Formula; Symmetry; Case; Theory; Remark; Result
formation of the [Hf(C₂H₄NO₂)₂(OH)₃]⁻ anion by H⁺ release from aqueous [Hf(C₂H₄NO₂)₂(OH)₂(H₂O)]; -; ligand, in any protonation state: glycinate; PBE0-D3(BJ)/SMD//B3LYP-D4 with no outer waters and a literature proton hydration energy; "the same calculation in ωB97M-V/SMD missed its lab check; the method's mean absolute error on like measurements is 4.1 log units"; dissociation constant (pKa, 25 °C) 7.2
elementary step Si₃H₈(ads) → SiH₃SiH₂SiH₂(ads) + H(ads) on CO-precovered (5.7 nm⁻²) δ-Ni₂Si(100) with Ni termination, indexed in the b < a < c setting; -; 1.05 nm² surface supercell; harmonic transition-state theory on r2SCAN+rVV10//rev-vdW-DF2; "the same calculation in rev-vdW-DF2 missed its lab check on clean surfaces' barriers; the layer rearranges into a higher form than its reference, and a lower one may exist"; "log10 of the backward rate constant in site⁻¹ s⁻¹ at 300 °C and unit coverages 9.0; common logarithm of the reaction probability per surface collision from the gas phase at 300 °C, layer blocking not included 0.0"
4H-carborundum; -; Ge–O complex (GeSi–OC), 4H polytype, charge +1, spin 1/2, on the hexagonal site of C and the quasi-cubic site of Si, about Cs symmetry, nucleus: Ge with 3 C at 1.93 Å, part of the defect and with the most spin; PBEsol on HSE06 geometries; -; "germanium-73 quadrupole coupling constant (QCC) -41.1 MHz; net unpaired spin inside the atomic Voronoi polyhedron 0.359 electrons"
amorphous gallium-zinc oxide (5:1 Ga:Zn); -; "Ga atom (bonded to 4 O; 2.52 Å from the defect) at an O vacancy holding two H (charge 0; as two H on metals; the missing O was bonded to 3 Ga; nearest metals Ga at 1.7 Å, Ga at 1.9 Å, Ga at 2.3 Å, Ga at 3.3 Å and Ga at 3.4 Å)"; HSE06 on r2SCAN geometries; "such values missed their lab check; a learned potential made the glass"; ⁷¹Ga quadrupole coupling C_Q (eQV_zz/h) -12.5 MHz
amorphous InGaZnO_x (In/Ga/Zn molar ratio 1/3/6); -; "Zn atom (bonded to 4 O; 3.61 Å from the defect) at an O vacancy holding one H (charge +1; as H on metal; the missing O was bonded to 1 Ga and 3 Zn; nearest metals Zn at 1.6 Å, Ga at 2.3 Å, Zn at 2.5 Å, Ga at 3.0 Å and Zn at 3.2 Å)"; DFT-r2SCAN; "such values missed their lab check; a learned potential made the glass; the sign means little, as η is near 1"; "nuclear quadrupole coupling constant C_Q of ⁶⁷Zn 14.8 MHz; asymmetry parameter η of the electric field gradient tensor 0.93"
reaction Ti(CH3CH(CH3)O)(NH3)* → Ti(CH3CH(CH3)OH)(NH2)* on N/Ti-terminated TiN(100); -; -; rev-vdW-DF2; this method puts whole depositions too far uphill; surface reaction energy ΔE, each adsorbate in its own cell 0.91 eV
(101) surface of α-cristobalite SiO₂ with 4.9 F/nm²; -; ligand transfer F* + SiF2Cl2 → Cl* + SiF3Cl, which hands Cl to a top Si atom (originally bonded to 3 O and 1 F), surface unit cell of 1.63 nm²; r2SCAN+rVV10; -; "Cl-Si separation at the saddle point (bond formed in the reaction) 2.29 Å; Si-F separation at the saddle point (bond formed in the reaction) 1.80 Å; Si-Cl separation at the saddle point (bond broken in the reaction) 2.32 Å; F-Si separation at the saddle point (bond broken in the reaction) 1.86 Å; lower bound on the magnitude of the transition-state imaginary frequency 137 cm⁻¹"
tetragonal hafnium dioxide (HfO₂); No. 137; (100) facet, tetragonal structure, 17.9 Å slab, relaxed in the 1×1 cell, cut between atomic planes 1.79 Å apart, with Hf and O outermost on both sides; DFT-r2SCAN; "may depend on the slab's thickness; on a k-mesh that may miss the band edges"; calculated slab band gap including surface states 4.24 eV
the gas-phase protolysis MoO2I2 + H2O2 → MoO2(OOH)I + HI; -; -; PBE0-D3(BJ)//ωB97X-D3(BJ); the same calculation in ωB97M-V missed its lab check on activation energies; 298 K activation enthalpy for the singlet channel measured from the separated-reactant asymptote 39.7 kJ mol⁻¹
amorphous indium-zinc oxide (1:2 In:Zn); -; O atom (neighbours Zn at 1.91 Å (which has 4 O), Zn at 1.98 Å (5 O), In at 2.07 Å (6 O), Zn at 2.12 Å (5 O)), non-defective cell, melt-quench realization 2, spectrum broadened by 1 eV, photon energies calibrated using the experimental ZnO peak; r2SCAN with half a core hole; "not checked against measurements; a learned potential made the glass"; "X-ray absorption cross-section σ at O K-edge peak 1 of 3 0.74 Mb; O K-edge absorption cross section at the 2nd of 3 peaks 1.13 Mb; O K-edge XANES peak cross-section (peak 3 of 3) 1.01 Mb"
amorphous In-Ga-Zn oxide (In:Ga:Zn = 3:1:1); -; "O vacancy holding one H (charge 0; as H on metal; the missing O was bonded to 3 In; nearest metals In at 2.0 Å, In at 2.1 Å, In at 2.1 Å, Ga at 3.5 Å and In at 3.8 Å)"; DFT-r2SCAN; "not checked against measurements; a learned potential made the glass; it may ionize in a larger cell; this form is never the stable one in HSE06"; "standard deviation of the full EPR spectrum due to In, Ga and H hyperfine splittings 467.0 mT; standard deviation σ of the entire In, Ga and H hyperfine pattern in ESR after removing the nucleus with the largest contribution 38.3 mT; spin participation number divided by the number of atoms in the cell (N ≈ 170) 0.042"
zinc-blende InP; F-43m; Y on In's site, charge 0, atom: In with 4 P at 2.55 to 2.56 Å, 4.2 Å from the defect; HSE06 ΔSCF on r2SCAN geometries; "such values missed their lab check, which had only other elements; one k-point can split like atoms by about 0.3 eV"; In 3d binding energy shift with respect to the pristine bulk 0.01 eV
gas-phase dissociation Co(CO)(NO)(PMe3) → Co(CO)(NO) + PMe3; -; -; ωB97M-V//ωB97X-D3(BJ); "not checked against measurements; spin-contaminated"; bond dissociation energy D_0 1.53 eV
V_O defect in amorphous In-Si oxide, In/Si = 14/1; -; averaged over 4 O sites, each coordinated by 3 In; DFT-HSE06; "a learned potential made the glass; not checked against measurements"; lowest vacancy hopping barrier for a single hop in the +2 charge state 0.30 eV
BPSG with an atomic ratio B:P:Si = 3:2:14 (modeled as Si₂₈B₆P₄O₇₅); -; reaction Si-O + HBr → Si-Br + H-O of one molecule with one Si-O bond, one site selected for low TS energy, d(Si–O) = 1.62 Å, ∠Si–O–B = 123°, attacked Si with 4 O neighbors, leaving O with 1 B and 1 Si; r2SCAN on r2SCAN+rVV10 geometries; "barely checked against measurements; the glass is a bond-switching model; probably about 0.2 eV too low, to judge by coupled cluster on molecules; a higher saddle may lie on the way"; "E(TS) − E(free molecule) − E(empty glass) 1.06 eV; reaction barrier measured from the molecule's most stable state beside the bond 1.05 eV"
zinc-blende GaP; F-43m; Cl on P's site, net spin 1 μB at charge +1 and 0 μB at charge 0; HISS; "one charge is never the lowest (negative U); this method missed its lab check"; "(+1/0) level relative to the valence band maximum 1.78 eV; (+1/0) level's depth below the conduction band minimum 0.76 eV"
amorphous InGaZnO_x (In/Ga/Zn molar ratio 10/1/1); -; O atom (bonded to 3 In and 1 Zn at 2.05 to 2.40 Å), quenched, defect-free, sample ID 6; DFT-r2SCAN; "such values missed their lab check; a learned potential made the glass"; "¹⁷O quadrupolar coupling constant C_Q -2.57 MHz; asymmetry parameter η of the electric field gradient tensor 0.75"
aqueous-phase scission of the Si–Si bond in Si(OH)₃-Si(OH)₃ (a molecular model of silicon) by HF; -; 3 extra explicit H2O, [etchant] = 1 M, associative pathway; r2SCAN-D4/SMD//B3LYP-D4; "this method missed its lab check; the change with temperature is unreliable"; log10 of the pseudo-first-order Eyring rate constant per bond in s⁻¹ at 80 °C and 1 mol/L etchant -0.7
bixbyite indium sesquioxide; -; Si interstitial (Siᵢ), defect charge +4, carrier-phonon scattering not included; HSE06 (partly with r2SCAN force constants) + T-matrix and Boltzmann transport; "the same calculation in r2SCAN missed its lab check on dopants that give free carriers; the defect's scattering is probably a little low"; "phonon thermal conductivity at room temperature and a defect density of 1 × 10¹⁷ cm⁻³ 12.7 W/m·K; phonon thermal conductivity at room temperature and a defect density of 1 × 10¹⁸ cm⁻³ 12.6 W/m·K; lattice thermal conductivity (LTC) with 1 × 10^19 defects/cm^3 at room temperature 11.8 W/m·K; lattice thermal conductivity (LTC) with 1 × 10^20 defects/cm^3 at room temperature 8.10 W/m·K"
gaseous Si(NEtMe)(OMe)3; -; name: (ethylmethylamino)trimethoxysilane; G0W0@ωB97X-D3(BJ)//ωB97X-D3(BJ); not checked against measurements; "IE of occupied level 20, numbered from the top with degenerate levels merged 21.8 eV; IE of occupied level 21, numbered from the top with degenerate levels merged 22.3 eV; IE of occupied level 22, numbered from the top with degenerate levels merged 22.7 eV; IE of occupied level 23, numbered from the top with degenerate levels merged 23.9 eV; IE of occupied level 24, numbered from the top with degenerate levels merged 27.7 eV; IE of occupied level 25, numbered from the top with degenerate levels merged 30.8 eV"
CHCHC on Al-terminated Ni₂Al₃(10-11); -; -; optB88-vdW//rev-vdW-DF2; the same calculation in rev-vdW-DF2 missed its lab check; formation energy ΔEf with respect to gaseous CH₄ and H₂ 2.98 eV
isolated Zr adatom at the B-type step (triangular microfacet) on Ti(0001); -; -; RPBE; -; step attachment energy at the ascending step edge, relative to the terrace (negative if bound to the step) -0.893 eV
O3≡Ge• dangling bond near the GeO₂/Ge(001) interface; -; 3.7 Å into the amorphous GeO2 from interface 2, total charge 0, reaction: Ge-H + HCl → Ge-Cl + H2; HISS; "one path at one site in one model; not checked against measurements"; "ETS − [E(neutral passivated site) + E(HCl, gas)] 2.68 eV; energy of the reaction end point, taking the isolated charge-neutral passivated site plus HCl(g) as zero 0.37 eV; ΔE of reaction, isolated reactants to isolated products 0.11 eV"
gas-phase oxygen transfer Ir(Me-amd)(CO) + N2O → IrO(Me-amd)(CO) + N2; -; Me-amd: N,N'-dimethylacetamidinate; ωB97M-V//ωB97X-D3(BJ); "this method missed its lab check on activation energies; strong spin-orbit coupling is left out; a far lower saddle may exist"; 298 K activation enthalpy for the singlet channel measured from the separated-reactant asymptote -2.8 kJ mol⁻¹